{"compound": "fluorinated wurtzite ZnO(10-10) with 11.9 F per nm²", "system": "surface Zn atom (bonded to 2 F and O, and to F of the adsorbate; 1.1 Å below the adsorbate-free surface's top heavy atom) beside reacted WF6 (split into F5W (on O and Zn) and F (on Zn)), surface coverage 0.75 nm⁻²", "method": "HSE06 ΔSCF on r²SCAN+rVV10 geometries", "remark": "its lab check passed, but had no case like this; the surface is metastable, as it has a lower form; its calibration, in a metal, may not carry over; other products may be lower", "core-level Zn 2p3/2 binding energy (from the vacuum level of the adsorbate-free surface, calibrated to one measured line) [eV]": 1028.57}